{"formula": "a-InGaZnO4 (cooling rate 3 K/ps)", "case": "In atom (with a share of the trapped electrons; neighbours O at 2.14, 2.31 and 2.35 Å; nearest metal Zn at 2.77 Å; 2.56 Å from the defect) at interstitial H (charge -1; as a hydroxyl; nearest metals Ga at 2.4 Å, In at 2.6 Å, Ga at 2.7 Å, Ga at 2.9 Å and Zn at 3.1 Å)", "xc": "LAK ΔSCF on r²SCAN geometries", "remark": "not checked against measurements; a learned potential made the glass; metals trap two of the electrons, and in HSE06 such forms are almost never as stable as charge +1; without the cell's charged background, about 0.2 eV higher per unit of positive charge", "core-electron binding energy shift ΔCEBE of In 3d from the In mean in the defect-free film [eV]": -0.12}
{"formula": "bixbyite In2O3", "case": "Na_In defect, charge -2, on the In site with 6 O at 2.18 Å, atom: In with 6 O at 2.12 to 2.28 Å, 3.3 Å from the defect", "xc": "r²SCAN ΔSCF", "remark": "such values missed their lab check, which had only other elements", "In 3d BE shift referenced to the same crystallographic site in the pristine host [eV]": -0.85, "In 3d core-level shift with respect to the site-averaged pristine bulk value [eV]": -0.84, "initial-state In 3d binding-energy shift with respect to the corresponding site in the pristine crystal [eV]": -0.86, "final-state contribution to the In 3d core-level shift relative to the same site in the perfect crystal [eV]": 0.01}
{"formula": "a-In–Ga–Zn–O with cation ratio In:Ga:Zn = 1:3:6", "case": "In atom (with a share of the trapped electrons; neighbours O at 2.11, 2.24, 2.30 and 2.32 Å; nearest metal Zn at 2.89 Å; 1.76 Å from the defect) at an O vacancy (charge 0; the missing O was bonded to 1 In, 1 Ga and 1 Zn; nearest metals Ga at 1.7 Å, In at 1.8 Å, Zn at 2.5 Å, Zn at 3.3 Å and Zn at 3.5 Å)", "xc": "HSE06 ΔSCF on r²SCAN geometries", "remark": "not checked against measurements; a learned potential made the glass", "core-electron binding energy shift ΔCEBE of In 3d from the In mean in the defect-free film [eV]": -0.28}
{"formula": "amorphous In-Ga oxide (In:Ga = 2:1)", "case": "metal with a share of the trapped electrons at an O vacancy holding one H (charge -1; with two electrons trapped on metals)", "xc": "HSE06 ΔSCF on r²SCAN geometries", "remark": "not checked against measurements; a learned potential made the glass; without the cell's charged background, about 0.2 eV higher per unit of positive charge; some sites may ionize in a larger cell; most sites are probably less stable than at charge +1", "mean In 3d core-level binding-energy shift over 5 In sites (relative to the In mean in the defect-free film) [eV]": -0.34, "minimum In 3d core-level shift (CLS) across 5 In sites, referenced to the mean In binding energy in the defect-free film [eV]": -0.71, "Eb(In 3d, highest of 5 In sites) − Eb(In 3d, defect-free film mean) [eV]": -0.12}
{"formula": "Al2O3 on In3GaZn2O8 (both amorphous)", "case": "In atom (bonded to 5 O at 2.01 to 2.30 Å; 6.2 Å into the amorphous In3GaZn2O8 from the interface) in a stack", "xc": "HSE06 ΔSCF", "remark": "atoms' shifts narrowly missed their lab check; one small model of the interface", "In 3d XPS peak shift towards higher binding energy from the average position inside the amorphous In3GaZn2O8 [eV]": 0.21}
{"formula": "amorphous In-Ga-Zn oxide (In:Ga:Zn = 10:1:1)", "case": "In atom (with a share of the trapped electrons; neighbours O at 2.10, 2.15 and 2.15 Å; nearest metal In at 2.74 Å; 2.76 Å from the defect) at interstitial H (charge -1; as a hydroxyl; nearest metals In at 2.6 Å, Zn at 2.6 Å, In at 2.7 Å, In at 2.8 Å and Zn at 2.9 Å)", "xc": "r²SCAN ΔSCF", "remark": "not checked against measurements; a learned potential made the glass; it may ionize in a larger cell; metals trap two of the electrons, and in HSE06 such forms are almost never as stable as charge +1; without the cell's charged background, about 0.2 eV higher per unit of positive charge", "core-electron binding energy shift ΔCEBE of In 3d from the In mean in the defect-free film [eV]": -0.36}
{"formula": "a-In–Ga–Zn–O with cation ratio In:Ga:Zn = 3:1:2", "case": "In atom (neighbours O at 2.05, 2.12, 2.18, 2.23, 2.27 and 2.35 Å; nearest metal Zn at 3.07 Å), defect-free, quenched sample 6", "xc": "HSE06 ΔSCF on r²SCAN geometries", "remark": "not checked against measurements; a learned potential made the glass", "core-electron binding energy shift ΔCEBE of In 3d from the In mean in the defect-free film [eV]": -0.10}
{"formula": "a-In–Ga–Zn–O with cation ratio In:Ga:Zn = 2:1:1", "case": "In atom (with a share of the trapped electrons; neighbours O at 2.11, 2.18, 2.26 and 2.40 Å; nearest metal In at 3.18 Å; 1.63 Å from the defect) at an O vacancy (charge 0; the missing O was bonded to 2 In and 1 Ga; nearest metals In at 1.6 Å, In at 1.8 Å, In at 2.7 Å, Ga at 2.8 Å and Ga at 3.4 Å)", "xc": "r²SCAN ΔSCF", "remark": "not checked against measurements; a learned potential made the glass", "core-electron binding energy shift ΔCEBE of In 3d from the In mean in the defect-free film [eV]": -0.21}
{"formula": "zinc-blende InP", "case": "Ge_P defect, charge -1, atom: In with 1 Ge at 2.55 Å and 3 P at 2.58 Å, 2.5 Å from the defect", "xc": "PBEsol ΔSCF on r²SCAN geometries", "remark": "such values missed their lab check, which had only other elements; one k-point can split like atoms by about 0.3 eV", "In 3d binding energy shift with respect to the pristine bulk [eV]": -0.56}